Q: What does DFT-HSE06 give for the FeMnTa$_2$ (110) surface in P4/mmm, No. 123 (4.3-Å-thick slab)?
A: The E$_{vac}$ − E$_F$ is 4.60 eV.

Q: What does DFT-HSE06 give for the InY$_8$Se$_4$ (101) surface in I4/m, No. 87 (7.5-Å-thick slab)?
A: The E$_{vac}$ − E$_F$ is 2.94 eV.

Q: What does DFT-r2SCAN give for a slab cut parallel to the (10$\bar{1}$0) plane of PbZnCa (approximately 12 Å thick, with Ga on the outermost Zn sites)?
A: The E$_{vac}$ − E$_F$ is 4.54 eV.

Q: What does DFT-HSE06 give for the CuTiSb (100) surface in I4/mmm, No. 139 (11.6-Å-thick slab)?
A: The E$_{vac}$ − E$_F$ is 4.37 eV.

Task: estimate the DFT-PBEsol result for the Mn$_3$BaAs$_3$ (0001) surface in P6$_3$/m, No. 176 (10.2-Å-thick slab).
Answer: E$_{vac}$ − E$_F$ 3.98 eV

Task: estimate the DFT-PBEsol result for a slab cut parallel to the (110) plane of In$_2$ZnPd$_8$ (around 12 Å in thickness, indices relative to the ordered structure's axes, outermost In exchanged for Tl).
Answer: E$_{vac}$ − E$_F$ 4.53 eV

Task: estimate the DFT-HSE06 result for a slab cut parallel to the (100) plane of Sn$_4$CoMn (approximately 10 Å thick, with Pb on the outermost Sn sites) (remark: doubtful).
Answer: E$_{vac}$ − E$_F$ 3.80 eV

Q: What does DFT-PBEsol give for the (100) surface of Nb3Ru4Cu in I4/mmm (11.0 Å film)?
A: The E$_{vac}$ − E$_F$ is 4.62 eV.

Task: estimate the DFT-HSE06 result for the InNb$_8$ (100) surface in I4/mmm, No. 139 (19.7-Å-thick slab).
Answer: E$_{vac}$ − E$_F$ 3.84 eV

Q: What does DFT-HSE06 give for the ordered Hf$_{0.25}$Ti$_{1.75}$N (010) surface in Imm2, No. 44 (10.4-Å-thick slab)?
A: The E$_{vac}$ − E$_F$ is 3.60 eV.

Task: estimate the DFT-HSE06 result for the Al$_3$Ni$_2$Rh (101) surface in P4/mmm, No. 123 (13.8-Å-thick slab).
Answer: E$_{vac}$ − E$_F$ 4.29 eV

Q: What does DFT-HSE06 give for the Ir$_5$Mo$_4$Mg (110) surface in P4/mmm, No. 123 (7.8-Å-thick slab)?
A: The E$_{vac}$ − E$_F$ is 4.69 eV.

Task: estimate the DFT-HSE06 result for the BiHfMg (100) surface in P4/nmm, No. 129 (6.5-Å-thick slab).
Answer: E$_{vac}$ − E$_F$ 3.94 eV

Task: estimate the DFT-r2SCAN result for the (101) surface of NbSn2 in I4/mcm (8.6 Å film).
Answer: E$_{vac}$ − E$_F$ 4.37 eV

Q: What does DFT-r2SCAN give for a slab cut parallel to the (10$\bar{1}$0) plane of Mo$_3$CsTe$_3$ (film thickness ~9 Å) (remark: doubtful)?
A: The E$_{vac}$ − E$_F$ is 2.81 eV.

Task: estimate the DFT-PBEsol result for the (110) surface of NbCo2Ga in Fm-3m (6.2 Å film).
Answer: E$_{vac}$ − E$_F$ 4.48 eV

Task: estimate the DFT-PBEsol result for the In$_2$CuSb$_2$ (001) surface in P2$_1$/c, No. 14 (8.4-Å-thick slab).
Answer: E$_{vac}$ − E$_F$ 4.18 eV

Task: estimate the DFT-r2SCAN result for the (001) surface of LaRhBN in P4/nmm (7.5 Å film).
Answer: E$_{vac}$ − E$_F$ 1.83 eV

Task: estimate the DFT-r2SCAN result for the (110) surface of TaNb9 in P4/mmm (9.2 Å film).
Answer: E$_{vac}$ − E$_F$ 4.64 eV

Q: What does DFT-PBEsol give for the BiInCuCo (110) surface in Pmc2$_1$, No. 26 (9.7-Å-thick slab)?
A: The E$_{vac}$ − E$_F$ is 4.14 eV.

Q: What does r²SCAN+SOC give for the ZnRuBaP (100) surface in P4/nmm, No. 129 (4.0-Å-thick slab)?
A: The E$_{vac}$ − E$_F$ is 3.28 eV.

Q: What does DFT-HSE06 give for the InLiSe$_2$ (10$\bar{1}$0) surface in R$\bar{3}$m, No. 166 (11.2-Å-thick slab)?
A: The E$_{vac}$ − E$_F$ is 5.46 eV.

Task: estimate the DFT-HSE06 result for the (110) surface of Ba2Cd in I4/mmm (8.9 Å film).
Answer: E$_{vac}$ − E$_F$ 2.53 eV

Task: estimate the HSE12s result for the (100) surface of Ag7Cu2 in C2/m (4.3 Å film).
Answer: E$_{vac}$ − E$_F$ 4.29 eV

Task: estimate the DFT-PBEsol result for a (100) film of YPdBC (about 9 Å thick (on the ordered crystal's own axes), with Cu for the outermost Pd).
Answer: E$_{vac}$ − E$_F$ 3.48 eV

Task: estimate the DFT-HSE06 result for a slab cut parallel to the (100) plane of La$_2$MgP$_2$ (~12 Å thick, indexed on the ordered crystal's axes).
Answer: E$_{vac}$ − E$_F$ 2.87 eV

Q: What does DFT-PBEsol give for the Ga$_2$Ir (10$\bar{1}$0) surface in P$\bar{6}$2m, No. 189 (12.3-Å-thick slab)?
A: The E$_{vac}$ − E$_F$ is 4.77 eV.

Task: estimate the MGGAC result for the (010) surface of WVO4 in Pbcn (16.6 Å film) (remark: not the ground state; doubtful: the cells may be in different spin or electronic states, so their differences needn't come from the stated change).
Answer: E$_{vac}$ − E$_F$ 5.25 eV

Q: What does HSEsol give for a slab cut parallel to the (110) plane of Cu$_2$RhMg$_3$ (approximately 9 Å thick, with Ag on the outermost Mg sites)?
A: The E$_{vac}$ − E$_F$ is 4.61 eV.

Q: What does DFT-PBEsol give for the Ru$_2$LaSi$_2$N (100) surface in I4/mmm, No. 139 (6.1-Å-thick slab)?
A: The E$_{vac}$ − E$_F$ is 4.29 eV.

Q: What does DFT-r2SCAN give for a 2D sheet of InSb$_2$Se in R3m, No. 160 (1 ML) (remark: doubtful)?
A: The E$_{vac}$ − E$_F$ is 5.48 eV.

Q: What does DFT-r2SCAN give for the AuNb$_8$ (100) surface in I4/mmm, No. 139 (9.7-Å-thick slab)?
A: The E$_{vac}$ − E$_F$ is 3.79 eV.